Computed values

## dried amorphous SiO<sub>2</sub> surface exposing strained Si sites (free OH density 1.4 nm⁻²), reaction O-H* + AsH3 → O-AsH2* + H2, 1.45 nm² periodic slab model
optB88-vdW//r²SCAN+rVV10 results
remark: r2SCAN+rVV10 missed its lab check on barriers; one patch of a glass that a learned potential made; the slab has a lower form
activation barrier (from the adsorbed state): 2.27 eV
transition-state energy (relative to the separated reactants): 1.85 eV

## clean Si(001)-2x1, one Ge in the nearest non-bonded like site of the top layer, reaction SiH4(g) → SiH3* + H* (dissociative adsorption) at the two atoms of one dimer (bare Si and bare Si), 2.36 nm² simulation cell
rev-vdW-DF2//r²SCAN+rVV10 results
remark: r2SCAN+rVV10 missed its lab check on barriers
activation barrier (from the adsorbed state): 0.35 eV
transition-state energy (relative to the separated reactants): -0.04 eV
reverse barrier: 1.98 eV
overall barrier (largest rise from any state to a later one): 0.35 eV